Simulation summary

| Compound | Space group | System | Method | Result |
|---|---|---|---|---|
| TiCuSiP | P4/nmm | - | GAM | elastic tensor component C44 159.6 GPa; Poisson's ratio (Hill) 0.190; polycrystalline longitudinal sound velocity 7.576 km s⁻¹; vt (polycrystal) 4.689 km s⁻¹; ΘD (elastic) 667.8 K |
| Co₂Ga₂S₅ | P6₃/mmc | - | r2SCAN+rVV10 | average DOS within approximately ±0.4 eV of the Fermi level 0.242 states/eV per atom; spin polarization around the Fermi energy 69.43 %; maximum site-projected spin moment 1.100 μ_B |
| Co₂RuNi₂Al₅ | P4mm | - | r2SCAN meta-GGA | magnetic moment 0.1 μB/atom |
| CdTiTeO₆ | P3̄1c | - | GGA-PBEsol | computed minimum direct energy gap 2.411 eV |
| BaC₂ | C2/m | - | PET-OMAD-S (machine-learned potential) | atomic volume 23 Å^3/atom |
| C₂H₆Mg | P2₁/c | - | HSE06+D3 | computed bandgap 4.9 eV |
| ScWN₃ | Pmc2₁ | - | PET-MAD-S 1.6 (machine-learned potential) | wavenumber of the lowest-lying optical phonon at the Brillouin zone centre (negative if imaginary) 91.17 1/cm |
| Rb2KAg3Sb2 | R-3m | - | PET-OMat-S (machine-learned potential) | bulk modulus B0 16 GPa |
| CTe₂ | Pbcn | - | GW (G0W0@r2SCAN) | computed minimum direct energy gap 2.364 eV |
| In3Ga4Sb4As3 | R3m | +2.4% biaxial strain in the (0001) plane | r2SCAN meta-GGA | E_strain 11.00 meV/atom; mean in-plane stress σ∥ (positive = tensile) 2.483 GPa |
| ZrSeTe | C2/m | - | r2SCAN+D3(BJ) | theoretical density 5.793 g/cm^3; nearest-neighbor distance averaged over all atoms 2.754 angstrom; unit-cell parameter a 14.47 angstrom; b-axis lattice constant 3.890 angstrom; lattice parameter c 6.728 angstrom; lattice angle β of the conventional cell 115.7 degrees |
| NaCdI₃ | R3̄ | +2% biaxial strain in the (0001) plane, other dimensions held | GLLB-SC | effective mass of electrons 0.37 m_0 |